Calculated properties

Q: What does r²SCAN give for Gd2Ni12As7 (space group P-6)?
A: The centre of gravity of the occupied As 4s states with respect to the Fermi energy is -12.57 eV, the occupation n_4p per As atom is 3.8 and the centre of gravity of the occupied As 4p states with respect to the Fermi energy is -4.98 eV.

Q: What does r²SCAN give for PuRuAsH2 (space group Cmcm)?
A: The centre of gravity of the occupied As 4s states with respect to the Fermi energy is -11.87 eV, the occupation n_4p per As atom is 3.3, the centre of gravity of the occupied As 4p states with respect to the Fermi energy is -4.04 eV, the occupation n_1s per H atom is 1.0 and the centre of gravity of the occupied H 1s states with respect to the Fermi energy is -5.89 eV.